Computed values

At the HSE06 ΔSCF level, a Ga atom (bonded to 2 N at 1.86 to 1.88 Å and 1 O at 1.91 Å; 1.8 Å from the defect's centre; 1.0 Å into the GaN from the interface at the Ga face (0001) of GaN) at an N vacancy (charge +3; 1.3 Å into the GaN from the interface at the Ga face (0001) of GaN) in a stack of SiO2 on the polar faces of GaN (remark: atoms' shifts narrowly missed their lab check; one small model of the interface; includes a wider rearrangement of the stack; atoms move off their sites; not converged with the cell's size) shows a Ga 2p core-level shift relative to the mean binding energy inside defect-free GaN of 2.59 eV. At the r2SCAN level, interstitial H in amorphous In-Sn oxide (In:Sn = 5:1) (Fermi level at the conduction band minimum, against ½H2) (remark: a learned potential made the glass; not checked against measurements) shows a standard deviation over samples of the formation energy at the most stable site, charge +1 of 0.11 eV and a σ(E_f) across samples (lowest-energy site, q = -1, only the hydride for q = -1) of 0.34 eV. According to rev-vdW-DF2, Mo((CH3)3CN)2(N(CH3)2)2 adsorbed on Mo(321) precovered with 5.4 CO per nm² (1.67 nm² cell) has a nearest-neighbor distance from adsorbate Mo to surface Mo of 2.54 Å, a closest N(ads)–Mo(surf) contact of 2.04 Å, a longest C-C bond length in the adsorbate of 1.54 Å, a longest Mo–N bond in the adsorbed species of 2.21 Å and a longest C–N bond in the adsorbed species of 1.52 Å. According to r2SCAN, an O atom (bonded to 4 Ga; to 3 Ga without the defect; 3.95 Å from the defect) at an O vacancy holding one H (charge +1; as H on metal; the missing O was bonded to 3 Ga; nearest metals Ga at 1.8 Å, Ga at 2.2 Å, Ga at 2.3 Å, Ga at 3.1 Å and Ga at 3.6 Å) in a-Ga2O3 (remark: such values missed their lab check; a learned potential made the glass; the sign means little, as η is near 1) has a NQCC C_Q for ¹⁷O of -2.31 MHz and a quadrupolar asymmetry parameter ηQ of 0.92. At the r2SCAN on HSE06 geometries level, Mo substituting for Al in α-alumina (charge -1, spin 1, about C3 symmetry, nucleus: O with 3 Al at 1.80 to 1.93 Å and 1 Mo at 2.10 Å, 2.1 Å from the atom with the most spin, mean of 3 alike) shows an electric quadrupole interaction constant eQV_zz/h of O-17 of 2.39 MHz and a spin density integrated over the atom's Voronoi cell of 0.067 electrons. At the transition-state theory on r2SCAN+rVV10 level, the reaction O-ZnMe* + H → O-Zn(CH2)* + H2 (hydrogen abstraction by a radical; following O-H* + ZnMe2 → O-ZnMe* + CH4; the grafted Zn is bonded to one O of the surface) on silanol-terminated SiO2(101) in the α-cristobalite structure, αOH = 4.9 OH/nm² (single silanols only) (1.63 nm² simulation cell) (remark: not checked against measurements) shows a log₁₀ of the rate of crossing the barrier from the gas, per free site, in s⁻¹, at p = 1 Torr and T = 100 °C of 4.1, a log₁₀ of the rate of crossing the barrier from the gas, per free site, in s⁻¹, at p = 1 Torr and T = 200 °C of 4.2, a log₁₀ of the rate of crossing the barrier from the gas, per free site, in s⁻¹, at p = 1 Torr and T = 300 °C of 4.2 and a log₁₀ of the rate of crossing the barrier from the gas, per free site, in s⁻¹, at p = 1 Torr and T = 400 °C of 4.3. According to r2SCAN, Na substituting for Si in silicon carbodiimide nitride [Aea2, #41] has a Bader charge of the Na atom in charge state +3 of 0.91 e, a Bader charge of the Na atom in charge state 0 of 0.89 e, a Bader charge of the Na atom in charge state -1 of 0.88 e, a Bader charge of the Na atom in charge state -2 of 0.87 e and a Bader charge of the Na atom in charge state -3 of 0.86 e. At the r2SCAN+rVV10 + harmonic transition-state theory on rescaled rev-vdW-DF2 geometries and vibrations level, inward diffusion of B at the Ru(10-11) surface (1.5 B atoms/nm², from its most stable site on the surface to that up to 2.15 Å deep) (remark: not checked against measurements) shows a base-10 logarithm of the rate constant in s⁻¹ at 200 °C of -7.2, a base-10 logarithm of the rate constant in s⁻¹ at 300 °C of -3.6 and a base-10 logarithm of the rate constant in s⁻¹ at 400 °C of -1.1.